A (100)-oriented slab of YPd₂Ga (thickness: approx. 7 Å) was studied in HISS, where its work function equals 4.30 eV.
Within mTASK, the (100) surface of ScNi2P2 in I4/mmm (7.4 Å film) is found to have a work function of 3.69 eV.
Within PBEsol, a (110) slab of tetragonal Y₃NbRu₄ in P4/mmm (thickness t = 11.6 Å) is found to have a work function of 3.77 eV.
A (010) slab of orthorhombic HfZrGe₂ in Pmc2₁ (thickness t = 10.7 Å) was studied in r2SCAN+SOC, where its work function equals 3.81 eV.
A (010) slab of orthorhombic IrCuB in Fdd2 (thickness t = 9.9 Å) was studied in r²SCAN, where its work function equals 5.28 eV.
A (100)-oriented slab of V₅GaAl₂ (thickness ≈ 9 Å, indexed as {110} in the underlying tetragonal cell, In substituted for the outermost Al) was studied in r²SCAN, where its work function equals 4.49 eV.
Within r²SCAN, a (100) slab of tetragonal Ag₃Sn in I4/mmm (thickness t = 6.3 Å) is found to have a work function of 4.30 eV.
Within HSE06, a (110) slab of orthorhombic NbReS₂Te₂ in Imm2 (thickness t = 15.3 Å) is found to have a work function of 4.81 eV.
A (001) slab of orthorhombic Hf₆MnZn₅ in Immm (thickness t = 20.5 Å) was studied in HISS, where its work function equals 4.54 eV.
Within r²SCAN, a (110) slab of tetragonal CaMgAu₂ in P4/mmm (thickness t = 12.1 Å) is found to have a work function of 3.34 eV.
Within PBEsol, the (110) surface of CoPt8 in I4/mmm (5.8 Å film) is found to have a work function of 5.67 eV.
Within LDA, a (100) slab of orthorhombic In₃SbTe₂ in Immm (thickness t = 6.5 Å) is found to have a work function of 4.55 eV.
Within r²SCAN, a (010) slab of orthorhombic Cu₂GeTe₃ in Imm2 (thickness t = 6.3 Å) is found to have a work function of 4.84 eV.
Within PBEsol, Zn substituting for Co in a sheet of CoAlCl6 (1 in 4) (remark: doubtful) is found to have a work function of 7.04 eV.
Within BLYP, a (110) slab of orthorhombic YPt₂Ge in Pnma (thickness t = 7.6 Å) is found to have a work function of 3.65 eV.
Within r²SCAN, a (100) slab of monoclinic La₅Ir₂Zn₅ in C2/m (thickness t = 5.7 Å) is found to have a work function of 2.62 eV.